Crystal & Space group & System & Method & Remark & Result \\
\hline
Cu$_{2}$InGaPb$_{4}$ & Ima2, no. 46 & - & r2SCAN meta-GGA & - & mean atomic volume 24 Å^3/atom \\
SrAu2F8 & P2/c & - & HSE06 hybrid DFT & - & calculated E$_{g}$ (direct) 4.40 eV \\
LiPdBi & P6$_{3}$/mmc, no. 194 & (10$\bar{1}$2)-oriented surface & r2SCAN+rVV10 & - & E$_{surf}$ 0.6 J/m² \\
CsInO$_{2}$ & I$\bar{4}$2d, no. 122 & - & HSE06 hybrid DFT & - & calculated E$_{g}$ (direct) 3.37 eV; calculated electronic band gap E$_{g}$ with SOC included 3.37 eV \\
AgBiCu$_{15}$Ga$_{8}$Al$_{7}$Te$_{32}$ & P$\bar{4}$, no. 81 & (111)-oriented surface & r2SCAN meta-GGA & may be polar & E$_{surf}$ 0.5 J/m² \\
LaTiGe3 & P63/mmc & (10-12) surface & r2SCAN meta-GGA & - & E$_{surf}$ 1.3 J/m² \\
Cs$_{2}$PbTiO$_{4}$ & R$\bar{3}$m, no. 166 & - & DD-r2SCANH with spin-orbit coupling & - & E$_{g}$^dir − E$_{g}$ (DD-r2SCANH) 0.10 eV \\
TaNbS & P4/nmm, no. 129 & - & r2SCAN meta-GGA & - & shear modulus 61 GPa; elastic modulus 148 GPa \\
LiPa3O8 & I4/mmm & - & r2SCAN meta-GGA & - & crystallographic density D$_{x}$ 9.12 g cm⁻³; energy above the convex hull of competing phases -32 meV per atom; cohesive energy per atom 7.32 eV/atom \\
Cs2Rb3Sr2Ta2O8F3 & P-1 & - & HSE06 hybrid DFT & - & calculated band gap 5.0 eV \\
La2O(CO3)2 & P42/m & (100) surface & r2SCAN+rVV10 & - & valence band maximum below the vacuum level 6.6 eV \\
Sr$_{3}$Ta$_{2}$O$_{8}$ & C2/c, no. 15 & - & r2SCAN meta-GGA & - & mean atomic volume 15 Å^3/atom \\
SrCa$_{2}$Cu$_{2}$ZnSi$_{3}$ & Cmcm, no. 63 & - & DFT-LDA & - & bulk modulus 70 GPa \\
Zr$_{3}$Re$_{5}$Co & R$\bar{3}$, no. 148 & - & r2SCAN meta-GGA & - & bulk modulus 241 GPa \\
Li$_{6}$TeS$_{2}$ & Immm, no. 71 & - & HSE06 hybrid DFT & - & calculated band gap 3.2 eV \\
Sn$_{3}$Si$_{2}$Te$_{6}$ & R$\bar{3}$c, no. 167 & - & HSE06 hybrid DFT & - & calculated E$_{g}$ (direct) 1.33 eV; crystallographic density D$_{x}$ 5.26 g cm⁻³ \\
SrNi$_{4}$O$_{8}$ & R$\bar{3}$m, no. 166 & - & r2SCAN+U & - & shear modulus 53 GPa; elastic modulus 135 GPa \\
HePd$_{7}$Al$_{12}$ & P3m1, no. 156 & spin-unpolarized & r2SCAN meta-GGA & - & mean atomic volume 16 Å^3/atom \\
Rh$_{2}$NbAl & P4/mmm, no. 123 & - & r2SCAN meta-GGA & - & shear modulus 114 GPa; elastic modulus 293 GPa \\
K$_{3}$Pd$_{8}$Hg & R3m, no. 160 & (01$\bar{1}$2)-oriented surface & r2SCAN+rVV10 & - & E$_{surf}$ 1.1 J/m² \\
Ag$_{7}$CrO$_{12}$ & F$\bar{4}$3m, no. 216 & (110)-oriented surface, spin-unpolarized & r2SCAN meta-GGA & - & electron work function 6.2 eV \\
NiHf(BO3)2 & R-3 & (10-14) surface & r2SCAN meta-GGA & - & E$_{surf}$ 1.1 J/m² \\
Ni₂SnRe₂TeO₁₄ & P3 & - & r2SCAN+U+rVV10 & - & crystallographic density D$_{x}$ 6.00 g cm⁻³; energy above the convex hull of competing phases 53 meV per atom \\
Hf$_{15}$N$_{16}$ & R$\bar{3}$m, no. 166 & - & r2SCAN+rVV10 & - & calculated band gap 0.0 eV \\